Task: estimate the r2SCAN with HSE06 band edges result for the crystalline CrNb/a-ZrO2 interface, interfacial oxygen 2 nm⁻² (remark: a learned potential made the glass; doubtful).
Answer: hole barrier 4.025 eV

Q: What does r2SCAN+rVV10 give for hexagonal SrP(10-10) deposited on cubic CdS(110)?
A: The work of separation is 1.03 J/m², the shortest distance across is 2.53 Å and the interface dipole is -1.42 eV.

Q: What does r2SCAN+rVV10 with HSE06 band edges give for monoclinic NdPO4(011) grown on orthorhombic CsS(011) (remark: 4f levels left out)?
A: The valence offset (film less substrate) is -3.86 eV and the conduction offset (film less substrate) is 0.95 eV.

Task: estimate the r2SCAN+rVV10 result for R-3m NaHoS2(0001) on Fm-3m Mg2Si(111).
Answer: work of separation 0.51 J/m², shortest distance across 2.75 Å and interface dipole -2.15 eV

Task: estimate the r2SCAN+rVV10 result for Fm-3m BaO(100) on P4/nmm BaHCl(001).
Answer: work of separation 0.26 J/m², shortest distance across 3.25 Å and interface dipole -0.10 eV

Task: estimate the r2SCAN with HSE06 band edges result for the crystalline Pt3Ti/a-HfSiO4 interface, interfacial oxygen 4.5 nm⁻² (remark: a learned potential made the glass; doubtful).
Answer: hole barrier 3.235 eV

Q: What does r2SCAN+rVV10 with HSE06 band edges give for hexagonal LiO(0001) covered by cubic ScPt3(111) (remark: this method failed a lab check: a barrier's change between two metals on one substrate)?
A: The electron barrier is 3.23 eV and the hole barrier is 1.13 eV.

Q: What does r2SCAN+rVV10 give for cubic GaAs(110) deposited on tetragonal AlGaAs2(100) [zincblende (110)]?
A: The work of separation is 1.86 J/m², the shortest distance across is 2.45 Å and the interface dipole is 0.05 eV.

Task: estimate the r2SCAN+rVV10 with HSE06 band edges result for tetragonal TlInTe2(110) covered by cubic Fe(111) (remark: this method failed a lab check: a barrier's change between two metals on one substrate).
Answer: electron barrier 0.25 eV and hole barrier 0.66 eV

Task: estimate the r2SCAN+rVV10 result for orthorhombic IrSi(010) deposited on monoclinic ZrSe3(001) (remark: this method failed a lab check: work of separation).
Answer: work of separation 1.22 J/m²

Q: What does r2SCAN give for the crystalline Ag/a-ZrO2 interface, interfacial oxygen 2 nm⁻² (remark: a learned potential made the glass; this method failed its lab check)?
A: The effective work function is 5.193 eV.

Task: estimate the r2SCAN+rVV10 result for cubic Ta3Al2C(100) deposited on tetragonal SrO2(001).
Answer: shortest distance across 1.73 Å and interface dipole 1.86 eV

Q: What does r2SCAN+rVV10 give for orthorhombic CdP2(100) deposited on cubic ZrO2(110)?
A: The work of separation is 0.97 J/m², the shortest distance across is 2.19 Å and the interface dipole is 0.91 eV.

Task: estimate the r2SCAN result for ZrN on β-Ga2O3(010).
Answer: interface energy 0.08 J/m²

Task: estimate the r2SCAN+rVV10 result for SnO2(110) (rutile type) covered by Al3Sc(111).
Answer: spacing 1.04 Å

Task: estimate the HSE06+SOC result for the GaAs1−xSbx (x = 0.4375)/InxGa1−xAs (x = 0.6875) interface, pseudomorphic on InP(110).
Answer: electron barrier from the first layer into the second -0.436 eV, hole barrier from the first layer into the second 0.284 eV, calculated first layer's gap 0.653 eV and calculated second layer's gap 0.500 eV